Task: estimate the DFT-PBEsol result for Ta2NbWRu2 (Cmmm) (remark: without LO-TO splitting).
Answer: highest Γ-point phonon frequency 241 1/cm

Task: estimate the WC result for barium iron hydride (Ba₂FeH₆) (No. 225).
Answer: V/N 13.1 Å³/atom

Q: What does vdW-DF2 give for the Ti-Zr-Cu compound Ti₄ZrCu (No. 123)?
A: The DOS near EF (about ±0.2 eV) is 1.199 states/eV per atom.

Q: What does vdW-DF-cx give for Al₆N₂P₂SbAs (No. 1) (remark: doubtful: it includes the strain energy of another functional's geometry)?
A: The formation energy from the elements is -0.59 eV/atom.

Q: What does PET-OMat-S (machine-learned potential) give for zinc platinum phosphide (ZnPt₅P) (No. 123)?
A: The minimum optical phonon frequency ω_min at the Γ point (imaginary modes negative) is 53.24 1/cm.

Q: What does AM05 give for scandium titanium phosphide (ScTiP₂) (No. 166)?
A: The DOS near EF (about ±0.2 eV) is 0.520 states/eV per atom and the average electron speed at the Fermi level is 4.308 10⁵ m/s.

Q: What does DFT (r2SCAN) give for InB₄NAs₄ (No. 160) (+2.4% biaxial strain in the (10-10) plane, other dimensions held)?
A: The strain-induced change in total energy is 16.91 meV per atom and the average in-plane normal stress (+ tensile, − compressive) is 7.501 GPa.

Task: estimate the DFT-PBEsol result for lutetium bismuth oxide (LuBiO₄) (No. 13).
Answer: elastic-constant Debye temperature TD 242.8 K

Task: estimate the DFT (r2SCAN) result for the Ta-Ir-Rh-Zn compound TaIrRhZn (No. 119) (+1.5% uniaxial strain along [001]).
Answer: mean transverse strain ε_trans -0.603 %

Q: What does GFN1-xTB (tight binding) give for B₃N₂P (No. 155)?
A: The C13 is 10.68 GPa, the C33 is 23.23 GPa, the C44 is 1.55 GPa and the Poisson's ratio (Voigt–Reuss–Hill average) is 0.241.

Task: estimate the DFT (LDA) result for cesium ytterbium chloride (Cs₂YbCl₄) (No. 139) (+1.5% biaxial strain in the (001) plane, other dimensions held) (remark: without LO-TO splitting).
Answer: highest Γ-point phonon frequency 252 1/cm

Q: What does hybrid DFT (HSE06) give for ordered MgAl₀.₅Ga₀.₅AsO (No. 7)?
A: The calculated E_gap is 1.88 eV.

Task: estimate the DFT (LDA) result for the Sc-Rh-Au compound Sc₂RhAu (No. 123).
Answer: V/N 17.1 Å³/atom

Task: estimate the PET-MAD-S 1.6 (machine-learned potential) result for ordered Cd₀.₂₅Zn₀.₇₅Se (No. 156).
Answer: V/N 24.2 Å³/atom

Q: What does vdW-DF3-opt1 give for ordered Hf₀.₅Zr₁.₅Cu (No. 99)?
A: The V/N is 18.6 Å³/atom.

Q: What does rev-vdW-DF2 give for 4H-SnS₂ (No. 186)?
A: The V/N is 23.1 Å³/atom.

Task: estimate the hybrid DFT (HSE06) result for Sc₃Os₃Ge₂Si (No. 189).
Answer: DOS near EF (about ±0.2 eV) 0.129 states/eV per atom

Q: What does rVV10 give for Zr₃S₃Se₂Te (No. 8)?
A: The incompressibility is 33 GPa.

Q: What does AM05 give for LaCu2InO4 (P-3m1)?
A: The calculated E_gap is 0.33 eV.

Q: What does DFT-PBEsol give for chromium tin oxide (CrSnO₂) (No. 194)?
A: The G_Hill is 54.65 GPa, the isotropic Young's modulus in the Voigt–Reuss–Hill (VRH) scheme is 145.8 GPa, the C11 is 248.7 GPa, the C12 is 109.2 GPa, the C13 is 71.44 GPa and the C33 is 315.2 GPa.

Q: What does hybrid DFT (HSE06) give for Ga5B3P8 (R3m)?
A: The calculated E_gap is 1.50 eV.

Task: estimate the vdW-DF2 result for the La-Sc-Ga compound LaScGa₂ (No. 65).
Answer: V/N 24.4 Å³/atom

Task: estimate the PET-OMat-S+D3(BJ) (machine-learned potential) result for In2Ga4As3Sb3 (P3m1).
Answer: G_Hill 28.03 GPa, isotropic Young's modulus in the Voigt–Reuss–Hill (VRH) scheme 71.59 GPa, C11 96.80 GPa, C12 35.32 GPa, C13 28.12 GPa and C33 105.4 GPa

Task: estimate the TPSS result for the Nb-Co-Mo compound NbCoMo₄ (No. 35) (on the lattice of NbWMo4).
Answer: DOS near EF (about ±0.2 eV) 0.908 states/eV per atom, near-EF spin polarization -17.86 % and largest atomic spin magnetic moment 1.433 μ_B